Relaxed structures from a DFT study of W on Si's site at the Si core of the basal 30° Shockley partial in SiC (P63mc)

They can include metastable forms and reference structures, such as a clean host or a free molecule. Learned potentials proposed many of the starting structures, and made any amorphous part.

The defect in the dipole's cell (C448Si447W, charge +2), relaxed in r2SCAN:
896
Lattice="19.1785 -20.1684 -0.681 18.2296 20.1684 0.7312 0 0 12.3107" pbc="T T T"
Si 11.868 0.264 0.046
Si 20.807 -2.199 0.131
C 15.394 -0.33 0.086
C 17.274 -17.956 0.194
Si 20.84 -17.332 0.197
C 20.889 -15.442 0.25
C 20.893 -5.355 0.241
Si 19.098 -4.73 0.228
C 19.048 -2.835 0.157
C 24.414 -2.805 0.183
Si 15.488 -2.219 0.192
Si 26.161 -2.127 0.213
C 15.554 -15.434 0.287
Si 19.117 -14.807 0.261
C 19.141 -12.913 0.291
C 24.502 -12.927 0.314
Si 15.586 -12.286 0.325
Si 20.926 -12.291 0.292
C 15.592 -10.404 0.325
C 20.931 -10.399 0.302
Si 17.368 -9.772 0.302
Si 22.711 -9.766 0.323
C 17.361 -7.88 0.284
C 22.704 -7.862 0.316
Si 15.58 -7.261 0.298
Si 20.913 -7.247 0.283
C 15.561 -5.376 0.271
Si 13.78 -4.756 0.311
Si 24.455 -4.705 0.278
C 13.741 -2.863 0.275
Si 10.25 -2.319 0.337
C 13.806 -12.905 0.365
C 10.257 -10.392 0.427
C 26.287 -10.404 0.384
Si 12.037 -9.773 0.376
C 12.033 -7.894 0.356
Si 10.253 -7.285 0.417
Si 26.276 -7.228 0.394
C 10.249 -5.415 0.421
C 26.27 -5.306 0.362
Si 28.069 -9.777 0.451
C 28.064 -7.854 0.478
Si 8.48 -4.785 0.496
C 8.487 -2.907 0.536
C 31.681 -5.35 0.599
Si 29.908 -4.748 0.56
Si 8.668 0.246 0.592
C 3.222 -2.845 0.667
C 29.998 -2.821 0.67
Si 5.002 -2.222 0.651
Si 31.824 -2.177 0.717
C 5.075 -0.328 0.749
C 31.886 -0.291 0.842
Si 3.33 0.312 0.778
Si 35.434 0.326 0.842
C 3.427 2.203 0.874
Si 7.052 2.786 0.938
Si 30.171 0.382 0.968
C 8.848 2.114 0.989
C 30.208 2.251 1.035
Si 33.75 2.852 0.966
C 7.091 4.685 0.996
Si 5.305 5.336 0.965
Si 7.111 7.855 1.04
Si 28.483 2.982 1.147
Si 10.698 5.294 1.122
Si 32.022 5.379 1.071
C 10.69 7.212 1.124
C 28.49 4.826 1.163
Si 26.708 5.425 1.241
C 26.709 7.296 1.231
Si 12.473 7.848 1.206
Si 28.488 7.907 1.172
C 12.465 9.754 1.216
Si 24.927 10.4 1.228
C 24.929 12.279 1.223
C 24.997 2.253 1.314
C 12.498 4.684 1.258
C 23.182 4.752 1.321
Si 16.076 5.348 1.327
Si 21.401 5.374 1.342
C 16.053 7.246 1.283
C 21.384 7.264 1.309
Si 17.828 7.875 1.304
Si 23.153 7.898 1.284
C 17.819 9.765 1.292
C 23.15 9.775 1.266
Si 14.251 10.384 1.262
Si 19.599 10.398 1.292
C 14.255 12.291 1.283
C 19.605 12.291 1.3
Si 12.478 12.909 1.251
Si 17.832 12.912 1.309
Si 23.16 12.908 1.27
C 17.856 14.804 1.341
C 23.175 14.79 1.301
Si 16.091 15.435 1.342
Si 21.414 15.43 1.338
Si 25.054 0.361 1.444
C 14.34 2.189 1.422
C 19.705 2.216 1.426
Si 12.524 2.784 1.353
Si 17.914 2.837 1.426
Si 23.215 2.869 1.371
C 17.865 4.726 1.358
C 16.141 17.333 1.406
Si 17.936 17.964 1.42
C 23.337 -0.299 1.526
Si 19.8 0.322 1.533
C 18.008 19.859 1.497
C 18.057 -0.322 1.573
Si 14.45 0.298 1.599
C 19.934 -17.959 1.722
Si 18.174 -17.325 1.742
C 16.391 -2.847 1.731
C 21.723 -2.824 1.693
Si 18.144 -2.21 1.685
Si 23.483 -2.181 1.692
C 12.662 -0.352 1.694
C 18.217 -15.439 1.795
Si 16.451 -14.802 1.826
Si 21.795 -14.816 1.798
C 21.819 -12.916 1.828
Si 18.253 -12.289 1.835
C 18.259 -10.402 1.84
Si 20.037 -9.769 1.838
C 14.694 -7.882 1.846
C 20.029 -7.873 1.823
Si 18.244 -7.254 1.816
C 18.223 -5.366 1.779
C 23.576 -5.337 1.819
Si 16.437 -4.74 1.792
Si 21.772 -4.721 1.774
C 27.215 -2.719 1.805
Si 12.827 -2.235 1.807
C 16.472 -12.913 1.855
Si 12.925 -12.273 1.914
Si 23.606 -12.297 1.851
C 12.928 -10.399 1.907
C 23.609 -10.397 1.868
Si 14.702 -9.771 1.867
Si 25.391 -9.767 1.914
C 25.384 -7.851 1.921
Si 12.912 -7.266 1.883
Si 23.59 -7.236 1.861
C 12.893 -5.38 1.867
Si 11.113 -4.758 1.944
Si 27.187 -4.666 1.904
Si 9.364 -9.774 1.975
C 9.363 -7.9 1.962
Si 7.59 -7.276 2.022
Si 28.966 -7.24 2.037
C 7.599 -5.402 2.045
C 11.067 -2.833 1.951
C 28.974 -5.32 2.055
Si 5.84 -4.751 2.106
Si 7.667 -2.26 2.117
Si 32.596 -4.728 2.17
C 5.877 -2.857 2.164
C 32.654 -2.827 2.246
Si 2.355 -2.209 2.217
Si 29.047 -2.146 2.196
C 7.828 -0.368 2.195
Si 34.458 -2.198 2.277
C 2.423 -0.314 2.295
Si 0.675 0.321 2.318
Si 6.029 0.286 2.278
C 34.528 -0.305 2.369
Si 32.781 0.34 2.417
Si 27.631 0.552 2.38
C 6.127 2.174 2.445
Si 4.347 2.819 2.43
C 29.275 -0.29 2.47
C 32.85 2.223 2.5
C 4.396 4.713 2.488
Si 9.782 2.725 2.619
Si 31.104 2.874 2.58
C 9.792 4.645 2.625
C 31.127 4.753 2.617
Si 8.002 5.306 2.559
C 8.008 7.221 2.584
C 27.619 2.366 2.704
Si 29.371 5.423 2.696
C 29.377 7.295 2.703
Si 9.793 7.844 2.653
C 9.787 9.755 2.68
Si 11.571 10.385 2.747
Si 25.845 2.924 2.826
C 25.828 4.79 2.797
Si 13.395 5.327 2.799
Si 24.051 5.4 2.845
C 13.375 7.231 2.76
C 18.721 7.255 2.85
C 24.044 7.281 2.821
Si 15.155 7.863 2.811
Si 20.493 7.884 2.846
Si 25.817 7.906 2.777
C 15.145 9.759 2.807
C 20.487 9.77 2.83
C 25.816 9.776 2.759
Si 16.928 10.391 2.829
Si 22.263 10.402 2.809
C 11.57 12.3 2.773
C 16.934 12.29 2.843
C 22.269 12.289 2.811
Si 15.159 12.91 2.833
Si 20.498 12.913 2.84
C 11.607 2.135 2.896
C 22.355 2.23 2.929
Si 15.237 2.823 2.949
C 15.191 4.713 2.867
C 20.527 4.736 2.893
Si 18.743 5.361 2.889
C 15.183 14.806 2.864
C 20.519 14.8 2.871
Si 18.756 15.434 2.89
C 18.8 17.329 2.949
C 26.053 -0.249 2.989
Si 22.435 0.338 3.046
C 17.037 2.206 2.974
Si 20.571 2.849 2.951
C 15.402 -0.335 3.13
C 20.695 -0.312 3.091
Si 17.145 0.311 3.087
C 19.046 -2.835 3.238
Si 20.804 -2.199 3.212
C 17.274 -17.956 3.271
Si 20.842 -17.332 3.272
C 20.89 -15.442 3.327
Si 19.117 -14.808 3.338
C 15.561 -5.377 3.345
C 20.892 -5.355 3.32
Si 19.098 -4.73 3.307
C 13.741 -2.868 3.332
C 24.447 -2.789 3.256
Si 15.488 -2.223 3.257
Si 26.225 -2.119 3.279
Si 11.791 0.253 3.295
C 15.555 -15.433 3.364
C 13.807 -12.903 3.443
C 19.141 -12.914 3.369
C 24.5 -12.924 3.391
Si 15.587 -12.286 3.402
Si 20.926 -12.291 3.369
C 15.592 -10.404 3.4
C 20.931 -10.399 3.38
Si 17.368 -9.772 3.379
Si 22.711 -9.767 3.401
C 12.033 -7.894 3.433
C 17.361 -7.88 3.36
C 22.703 -7.864 3.394
Si 15.581 -7.261 3.375
Si 20.913 -7.247 3.361
C 26.281 -5.3 3.432
Si 13.781 -4.758 3.384
Si 24.471 -4.694 3.353
C 10.257 -10.39 3.505
C 26.287 -10.404 3.462
Si 12.037 -9.773 3.452
Si 28.069 -9.776 3.529
Si 10.253 -7.287 3.486
Si 26.282 -7.219 3.468
C 10.248 -5.417 3.492
C 28.065 -7.857 3.555
Si 8.477 -4.791 3.585
Si 29.9 -4.71 3.633
C 8.475 -2.918 3.646
Si 10.229 -2.317 3.598
C 31.675 -5.351 3.677
C 3.223 -2.845 3.739
C 29.946 -2.808 3.707
Si 5.004 -2.222 3.72
Si 31.764 -2.184 3.787
C 5.085 -0.327 3.792
Si 3.334 0.312 3.835
Si 8.595 0.261 3.841
C 31.866 -0.292 3.938
Si 35.435 0.326 3.92
C 3.43 2.202 3.949
Si 30.116 0.362 4.023
Si 7.038 2.801 4.023
Si 33.75 2.853 4.044
Si 5.301 5.341 4.043
C 8.813 2.138 4.086
C 30.207 2.242 4.114
C 7.083 4.695 4.075
Si 7.111 7.856 4.118
C 10.218 -0.508 4.16
Si 28.476 2.934 4.232
C 28.486 4.801 4.244
Si 10.7 5.294 4.196
Si 32.023 5.38 4.15
C 10.691 7.212 4.2
C 12.503 4.688 4.329
Si 26.711 5.419 4.319
C 26.71 7.294 4.309
Si 12.474 7.848 4.283
Si 28.487 7.909 4.251
C 12.465 9.753 4.294
C 23.15 9.776 4.343
Si 14.251 10.385 4.34
Si 24.927 10.401 4.305
C 24.93 12.281 4.3
Si 12.477 12.916 4.328
Si 23.161 12.909 4.345
C 24.997 2.262 4.388
Si 12.537 2.794 4.425
Si 23.218 2.87 4.445
C 17.864 4.725 4.436
C 23.182 4.754 4.398
Si 16.075 5.347 4.405
Si 21.402 5.375 4.419
C 16.052 7.245 4.361
C 21.384 7.265 4.387
Si 17.828 7.874 4.382
Si 23.153 7.898 4.361
C 17.819 9.765 4.37
Si 19.598 10.397 4.37
C 14.254 12.29 4.36
C 19.605 12.291 4.378
Si 17.832 12.912 4.387
C 17.856 14.803 4.419
C 23.176 14.791 4.374
Si 16.091 15.435 4.42
Si 21.414 15.43 4.413
Si 25.101 0.375 4.498
C 14.357 2.191 4.494
C 19.702 2.215 4.505
Si 17.912 2.835 4.504
C 16.142 17.332 4.485
Si 17.935 17.964 4.499
C 23.36 -0.289 4.584
Si 19.789 0.321 4.612
C 18.008 19.859 4.576
C 18.038 -0.321 4.654
Si 14.535 0.297 4.662
C 19.937 -17.96 4.799
Si 18.176 -17.326 4.819
Si 21.776 -4.719 4.849
C 16.38 -2.843 4.81
C 21.73 -2.821 4.766
Si 18.136 -2.209 4.762
Si 23.494 -2.174 4.756
C 12.847 -0.367 4.75
C 18.218 -15.439 4.872
Si 16.451 -14.802 4.903
Si 21.792 -14.812 4.876
C 16.471 -12.912 4.933
C 21.818 -12.914 4.907
Si 18.253 -12.289 4.913
Si 23.606 -12.297 4.929
C 18.259 -10.402 4.917
C 23.609 -10.397 4.946
Si 14.707 -9.776 4.945
Si 20.037 -9.77 4.915
C 14.705 -7.895 4.924
C 20.027 -7.873 4.901
Si 18.242 -7.254 4.893
Si 23.593 -7.235 4.935
C 12.927 -5.42 4.944
C 18.219 -5.365 4.857
C 23.58 -5.336 4.89
Si 16.432 -4.738 4.87
C 27.199 -2.732 4.89
Si 12.872 -2.262 4.881
Si 12.925 -12.272 4.992
C 12.929 -10.398 4.984
Si 25.391 -9.765 4.991
C 9.365 -7.892 5.04
C 25.387 -7.848 4.996
Si 12.929 -7.286 4.961
Si 11.153 -4.838 5.018
Si 27.186 -4.664 4.979
C 11.167 -3.009 5.02
Si 9.366 -9.77 5.053
Si 7.589 -7.278 5.101
Si 28.966 -7.235 5.112
C 7.591 -5.406 5.126
C 28.973 -5.324 5.13
Si 5.831 -4.757 5.184
Si 32.592 -4.727 5.24
C 5.845 -2.87 5.244
Si 7.604 -2.252 5.199
Si 29.018 -2.146 5.224
C 32.642 -2.829 5.311
Si 2.362 -2.209 5.295
Si 34.446 -2.2 5.347
C 7.616 -0.358 5.296
C 2.442 -0.314 5.371
C 34.533 -0.306 5.443
Si 0.684 0.319 5.395
Si 5.931 0.302 5.369
C 29.162 -0.264 5.519
Si 32.787 0.337 5.475
C 6.103 2.188 5.526
Si 4.337 2.831 5.511
C 32.852 2.222 5.576
Si 31.103 2.87 5.644
C 4.389 4.721 5.566
Si 8.004 5.307 5.636
Si 9.8 2.738 5.687
C 9.797 4.652 5.702
C 31.128 4.752 5.694
C 8.008 7.221 5.662
Si 9.793 7.844 5.73
C 27.591 2.372 5.777
Si 29.373 5.424 5.764
C 13.374 7.229 5.839
C 29.377 7.296 5.778
C 9.787 9.755 5.757
C 25.817 9.778 5.836
Si 11.57 10.386 5.823
C 10.245 -0.516 5.899
Si 25.834 2.934 5.898
C 15.189 4.713 5.948
C 25.822 4.797 5.877
Si 13.393 5.323 5.88
Si 24.048 5.403 5.922
C 18.722 7.255 5.927
C 24.042 7.284 5.898
Si 15.154 7.862 5.888
Si 20.494 7.885 5.923
Si 25.817 7.907 5.854
C 15.144 9.758 5.884
C 20.487 9.77 5.907
Si 16.928 10.391 5.907
Si 22.264 10.403 5.887
C 11.57 12.3 5.85
C 16.933 12.29 5.921
C 22.27 12.291 5.889
Si 15.158 12.91 5.909
Si 20.499 12.914 5.917
C 15.182 14.806 5.942
C 20.521 14.801 5.949
C 25.945 -0.284 6.042
C 11.638 2.154 5.955
C 22.358 2.23 6.005
Si 15.234 2.822 6.03
Si 20.573 2.849 6.028
C 20.528 4.736 5.97
Si 18.744 5.361 5.966
Si 18.757 15.435 5.967
C 18.804 17.33 6.026
Si 22.446 0.339 6.109
Si 27.585 0.558 6.137
C 17.034 2.206 6.056
C 15.393 -0.33 6.242
C 20.703 -0.312 6.162
Si 11.868 0.264 6.202
Si 17.141 0.311 6.185
C 17.274 -17.956 6.349
C 19.047 -2.835 6.311
C 24.425 -2.802 6.334
Si 15.488 -2.219 6.348
Si 20.806 -2.199 6.283
Si 26.19 -2.134 6.332
Si 20.84 -17.331 6.352
C 15.554 -15.434 6.442
C 20.889 -15.442 6.405
Si 19.117 -14.807 6.416
C 19.141 -12.913 6.447
Si 20.926 -12.291 6.447
C 17.361 -7.88 6.439
Si 20.913 -7.247 6.437
C 15.561 -5.376 6.426
C 20.893 -5.355 6.394
Si 19.098 -4.73 6.382
Si 24.464 -4.7 6.429
C 13.741 -2.863 6.431
C 13.806 -12.905 6.521
C 24.502 -12.927 6.469
Si 15.586 -12.286 6.481
C 15.592 -10.405 6.481
C 20.931 -10.399 6.457
C 26.287 -10.404 6.539
Si 12.037 -9.773 6.531
Si 17.368 -9.772 6.457
Si 22.711 -9.766 6.478
C 12.033 -7.894 6.512
C 22.704 -7.863 6.47
Si 15.58 -7.261 6.454
Si 26.28 -7.219 6.544
C 26.278 -5.301 6.51
Si 13.78 -4.756 6.467
Si 10.25 -2.319 6.492
C 10.257 -10.392 6.583
Si 28.069 -9.776 6.605
C 28.065 -7.857 6.631
Si 10.253 -7.285 6.573
C 10.249 -5.415 6.577
Si 8.48 -4.785 6.651
Si 29.899 -4.709 6.692
C 8.487 -2.907 6.691
Si 8.668 0.246 6.747
C 31.674 -5.351 6.753
C 3.223 -2.845 6.823
C 29.943 -2.806 6.756
Si 5.002 -2.222 6.806
Si 31.763 -2.188 6.846
C 5.076 -0.328 6.905
Si 3.33 0.312 6.934
C 31.883 -0.296 6.995
Si 35.434 0.325 6.993
C 3.428 2.203 7.03
Si 30.15 0.352 7.059
C 8.849 2.114 7.145
Si 7.052 2.786 7.094
Si 33.749 2.852 7.117
Si 5.305 5.336 7.12
C 30.202 2.241 7.183
C 7.091 4.685 7.152
Si 32.021 5.377 7.226
Si 7.112 7.856 7.195
Si 28.48 2.977 7.296
C 28.491 4.826 7.319
Si 10.698 5.294 7.277
C 10.69 7.212 7.279
Si 28.487 7.907 7.328
C 12.498 4.684 7.413
Si 26.708 5.424 7.395
C 16.053 7.246 7.439
C 26.709 7.297 7.387
Si 12.473 7.849 7.361
Si 23.153 7.898 7.439
C 12.465 9.753 7.371
C 17.819 9.765 7.448
C 23.15 9.775 7.421
Si 14.251 10.385 7.417
Si 19.598 10.398 7.448
Si 24.927 10.4 7.383
C 14.254 12.29 7.438
C 24.929 12.279 7.379
Si 12.476 12.916 7.403
Si 23.16 12.908 7.425
C 24.997 2.253 7.468
Si 12.524 2.784 7.509
Si 23.217 2.869 7.525
C 17.865 4.726 7.513
C 23.182 4.753 7.476
Si 16.076 5.348 7.482
Si 21.401 5.374 7.497
C 21.384 7.264 7.465
Si 17.828 7.875 7.459
C 19.605 12.292 7.455
Si 17.832 12.912 7.464
C 17.856 14.804 7.496
C 23.176 14.79 7.457
Si 16.089 15.435 7.495
Si 21.414 15.43 7.493
Si 25.058 0.36 7.582
C 14.34 2.189 7.577
C 19.705 2.216 7.582
Si 17.915 2.837 7.581
C 16.138 17.332 7.558
Si 17.934 17.964 7.574
C 18.057 -0.322 7.729
C 23.336 -0.298 7.677
Si 19.8 0.322 7.688
C 18.008 19.859 7.652
C 21.718 -2.825 7.844
Si 18.144 -2.21 7.839
Si 23.476 -2.18 7.828
C 12.662 -0.352 7.849
Si 14.45 0.298 7.755
C 19.934 -17.959 7.877
Si 18.174 -17.326 7.896
C 18.217 -15.439 7.95
C 18.223 -5.366 7.934
Si 16.437 -4.74 7.947
Si 21.771 -4.721 7.926
C 16.391 -2.847 7.886
Si 16.451 -14.802 7.98
Si 21.795 -14.816 7.953
C 16.472 -12.913 8.011
C 21.819 -12.916 7.984
Si 18.253 -12.289 7.99
Si 23.606 -12.297 8.006
C 18.259 -10.402 7.995
C 23.609 -10.397 8.023
Si 14.702 -9.771 8.022
Si 20.037 -9.769 7.993
C 14.694 -7.882 8.002
C 20.029 -7.873 7.978
Si 12.912 -7.266 8.038
Si 18.244 -7.254 7.971
Si 23.59 -7.237 8.013
C 12.893 -5.38 8.022
C 23.575 -5.338 7.968
C 27.196 -2.724 7.964
Si 12.827 -2.235 7.962
Si 12.924 -12.273 8.07
C 12.928 -10.399 8.062
Si 9.364 -9.774 8.13
Si 25.391 -9.767 8.067
C 9.363 -7.9 8.117
C 25.384 -7.851 8.072
Si 11.113 -4.758 8.099
Si 27.181 -4.664 8.05
C 11.067 -2.833 8.106
Si 7.59 -7.276 8.178
Si 28.964 -7.241 8.185
C 7.599 -5.402 8.201
C 28.971 -5.32 8.2
Si 29.022 -2.146 8.247
Si 5.841 -4.751 8.261
Si 32.592 -4.729 8.311
C 5.878 -2.857 8.32
Si 7.667 -2.26 8.273
C 32.641 -2.827 8.383
Si 2.355 -2.209 8.372
Si 34.453 -2.198 8.422
C 7.828 -0.368 8.351
C 2.423 -0.314 8.45
Si 6.029 0.286 8.433
C 34.53 -0.305 8.522
Si 0.675 0.32 8.473
Si 32.784 0.34 8.547
Si 27.625 0.556 8.496
C 29.271 -0.297 8.608
C 6.127 2.174 8.601
Si 4.347 2.819 8.586
C 4.396 4.713 8.643
C 32.85 2.221 8.652
Si 31.101 2.865 8.717
Si 8.002 5.306 8.715
C 8.008 7.221 8.74
Si 9.782 2.725 8.775
C 9.792 4.645 8.781
C 31.125 4.746 8.773
Si 29.37 5.421 8.849
Si 9.793 7.844 8.808
C 9.787 9.755 8.835
C 27.619 2.366 8.859
C 13.375 7.231 8.916
C 29.377 7.293 8.859
Si 25.817 7.905 8.932
C 25.816 9.776 8.914
Si 11.57 10.385 8.9
C 11.569 12.3 8.928
Si 25.847 2.923 8.977
C 15.191 4.713 9.022
C 20.527 4.736 9.048
C 25.827 4.79 8.952
Si 13.395 5.327 8.954
Si 18.743 5.361 9.045
Si 24.051 5.399 8.999
C 18.721 7.255 9.005
C 24.043 7.281 8.976
Si 15.155 7.863 8.966
Si 20.493 7.884 9.001
C 15.144 9.759 8.962
C 20.487 9.77 8.985
Si 16.928 10.392 8.984
Si 22.263 10.402 8.965
C 16.933 12.291 8.998
C 22.269 12.29 8.967
Si 15.158 12.91 8.985
Si 20.498 12.913 8.995
C 15.181 14.807 9.019
C 20.519 14.8 9.026
Si 18.755 15.434 9.044
C 26.045 -0.245 9.14
C 11.607 2.135 9.051
C 17.037 2.206 9.13
C 22.355 2.23 9.084
Si 15.238 2.823 9.104
Si 20.572 2.849 9.106
C 18.799 17.329 9.103
C 20.696 -0.312 9.246
Si 17.146 0.31 9.242
Si 22.436 0.338 9.197
C 15.403 -0.335 9.286
C 17.274 -17.956 9.426
Si 20.841 -17.332 9.428
C 19.045 -2.835 9.393
C 24.418 -2.793 9.401
Si 15.489 -2.223 9.413
Si 20.803 -2.199 9.364
Si 26.167 -2.108 9.381
C 15.555 -15.434 9.519
C 20.89 -15.442 9.483
Si 19.117 -14.808 9.493
C 19.141 -12.914 9.524
C 24.5 -12.924 9.547
Si 20.926 -12.291 9.524
C 20.931 -10.399 9.535
Si 17.368 -9.772 9.534
C 17.361 -7.88 9.515
C 22.703 -7.864 9.549
Si 15.581 -7.261 9.531
Si 20.913 -7.247 9.516
C 15.562 -5.377 9.501
C 20.892 -5.355 9.474
Si 13.781 -4.758 9.539
Si 19.097 -4.73 9.462
Si 24.458 -4.698 9.503
C 13.742 -2.868 9.487
Si 11.791 0.254 9.45
C 13.807 -12.905 9.598
Si 15.587 -12.286 9.557
C 15.592 -10.405 9.555
C 26.287 -10.404 9.617
Si 12.037 -9.774 9.607
Si 22.711 -9.767 9.556
C 12.033 -7.894 9.589
Si 10.253 -7.287 9.641
Si 26.276 -7.228 9.619
C 10.248 -5.417 9.647
C 26.271 -5.306 9.579
C 10.257 -10.391 9.661
Si 28.069 -9.777 9.683
C 28.065 -7.854 9.709
Si 8.477 -4.791 9.74
C 31.677 -5.35 9.831
Si 29.901 -4.755 9.758
C 8.475 -2.918 9.802
C 29.971 -2.815 9.805
Si 10.229 -2.317 9.753
C 3.223 -2.845 9.894
Si 5.004 -2.222 9.875
Si 31.818 -2.17 9.932
C 5.085 -0.327 9.948
Si 3.334 0.312 9.99
Si 8.595 0.261 9.997
C 31.881 -0.291 10.087
Si 35.436 0.326 10.072
Si 30.145 0.358 10.12
C 3.43 2.202 10.104
C 8.813 2.138 10.241
Si 7.038 2.801 10.179
Si 33.75 2.853 10.194
C 7.083 4.695 10.231
Si 5.301 5.341 10.198
C 10.218 -0.507 10.315
C 30.204 2.23 10.272
Si 32.022 5.378 10.303
Si 7.111 7.855 10.273
Si 28.473 2.931 10.379
C 28.487 4.798 10.401
Si 10.7 5.294 10.351
C 10.691 7.212 10.355
Si 12.474 7.848 10.439
Si 28.487 7.909 10.406
C 12.465 9.754 10.449
C 24.997 2.261 10.543
C 12.503 4.688 10.485
Si 26.711 5.417 10.472
C 16.052 7.245 10.517
C 21.384 7.264 10.542
C 26.71 7.292 10.464
Si 17.828 7.874 10.537
Si 23.153 7.898 10.516
C 17.818 9.765 10.526
C 23.15 9.776 10.498
Si 14.251 10.384 10.495
Si 19.598 10.398 10.526
Si 24.927 10.4 10.46
C 14.254 12.291 10.516
C 19.605 12.291 10.533
C 24.93 12.281 10.455
Si 12.477 12.909 10.48
Si 17.832 12.912 10.542
Si 23.161 12.909 10.501
C 23.176 14.791 10.529
Si 25.097 0.378 10.647
C 14.357 2.191 10.649
Si 12.537 2.794 10.58
Si 23.217 2.87 10.6
C 17.864 4.725 10.591
C 23.182 4.753 10.554
Si 16.075 5.347 10.561
Si 21.402 5.375 10.574
C 17.856 14.804 10.574
Si 16.09 15.435 10.573
Si 21.414 15.43 10.568
C 16.139 17.333 10.635
C 23.359 -0.29 10.741
C 19.703 2.215 10.661
Si 17.912 2.835 10.66
Si 17.935 17.964 10.652
C 18.008 19.859 10.732
C 18.039 -0.321 10.809
Si 14.535 0.297 10.817
Si 19.79 0.321 10.768
C 21.725 -2.822 10.922
Si 18.137 -2.209 10.918
Si 23.484 -2.173 10.909
C 12.847 -0.367 10.906
C 19.937 -17.96 10.954
Si 18.175 -17.326 10.974
C 18.218 -15.439 11.028
Si 21.792 -14.812 11.032
Si 18.242 -7.254 11.049
C 18.22 -5.365 11.012
C 23.577 -5.336 11.046
Si 16.432 -4.738 11.025
Si 21.773 -4.719 11.005
C 16.38 -2.843 10.965
C 27.095 -2.758 11.019
Si 12.872 -2.262 11.036
Si 16.451 -14.802 11.058
C 16.471 -12.912 11.088
C 21.817 -12.914 11.062
Si 12.925 -12.272 11.147
Si 18.253 -12.289 11.068
Si 23.606 -12.297 11.084
C 12.928 -10.398 11.139
C 18.259 -10.402 11.073
C 23.609 -10.397 11.102
Si 14.707 -9.776 11.1
Si 20.037 -9.769 11.071
Si 25.39 -9.767 11.146
C 14.705 -7.895 11.079
C 20.028 -7.873 11.056
Si 12.929 -7.286 11.116
Si 23.59 -7.237 11.09
C 12.927 -5.42 11.099
Si 27.147 -4.708 11.134
Si 9.366 -9.77 11.208
C 9.365 -7.892 11.196
C 25.385 -7.85 11.152
Si 11.153 -4.838 11.173
C 11.167 -3.009 11.175
Si 7.589 -7.278 11.257
Si 28.962 -7.245 11.267
C 7.591 -5.406 11.281
C 28.967 -5.301 11.283
Si 5.831 -4.757 11.339
Si 32.596 -4.73 11.395
C 5.845 -2.87 11.399
Si 7.604 -2.252 11.354
Si 2.362 -2.209 11.45
W 28.992 -2.187 11.392
C 32.651 -2.828 11.469
Si 34.462 -2.198 11.504
C 7.616 -0.358 11.451
C 2.442 -0.314 11.526
Si 5.931 0.303 11.524
C 34.534 -0.305 11.599
Si 0.683 0.319 11.55
Si 32.795 0.345 11.631
C 29.18 -0.255 11.705
C 6.103 2.188 11.681
C 32.853 2.223 11.731
Si 4.337 2.831 11.666
C 4.389 4.721 11.721
Si 9.8 2.738 11.842
Si 31.107 2.87 11.8
C 31.127 4.749 11.848
Si 8.004 5.307 11.791
C 8.008 7.222 11.818
C 27.593 2.368 11.933
C 9.797 4.653 11.857
Si 29.373 5.424 11.918
C 29.378 7.295 11.933
Si 9.793 7.843 11.886
C 9.787 9.755 11.913
C 25.823 4.796 12.032
Si 13.393 5.323 12.035
C 13.374 7.229 11.994
Si 15.154 7.862 12.044
Si 25.817 7.906 12.009
C 15.144 9.759 12.04
C 25.817 9.778 11.991
Si 11.57 10.384 11.979
Si 22.264 10.403 12.042
C 11.568 12.304 12.006
C 22.27 12.291 12.044
C 10.245 -0.516 12.054
C 11.638 2.154 12.11
Si 25.828 2.934 12.053
C 15.189 4.713 12.103
C 20.528 4.735 12.125
Si 18.744 5.361 12.122
Si 24.048 5.403 12.077
C 18.722 7.255 12.082
C 24.043 7.283 12.053
Si 20.494 7.884 12.079
C 20.487 9.77 12.063
Si 16.928 10.391 12.062
C 16.933 12.29 12.076
Si 15.159 12.91 12.065
Si 20.499 12.914 12.072
C 15.183 14.806 12.097
C 20.521 14.801 12.104
Si 18.757 15.435 12.122
C 25.941 -0.284 12.205
C 17.034 2.206 12.212
C 22.359 2.229 12.161
Si 15.234 2.822 12.185
Si 20.573 2.849 12.184
C 18.803 17.331 12.181
C 20.704 -0.312 12.319
Si 17.141 0.311 12.341
Si 22.447 0.338 12.267
Si 27.56 0.573 12.322
